Simulation summary

Formula, Symmetry, Method, Theoretical band gap [eV]
Sn4AsI5, "C2/m, monoclinic", HSE06, 0.7